Formula & System & Functional & Remark & Result \\
\hline
polar orthorhombic (Pca21) Hf0.5Zr0.5O2 with Tm on 18.8% of the cation sites and compensating vacancies on 4.69% of the O sites & unstressed, disorder represented by a single Hf13Zr13Tm6O61 quasirandom cell & r²SCAN & the polar phase is strongly distorted & mean strain-clamped static permittivity, electronic plus ionic 24.8; κ along the long axis a (static, fixed strain) 21.4; εb at fixed strain (static) 24.9; clamped static relative permittivity along the polar axis c 28.1 \\
α-AlF3(01-12) at its fivefold site & reaction Al(CH3)2* + F* → Al vacancy + AlF(CH3)2(g) at a top Al atom (originally bonded to 5 F), 1.92 nm² cell & ωB97M-V//r2SCAN+rVV10 & not checked against measurements & E_des(etch product) 3.19 eV \\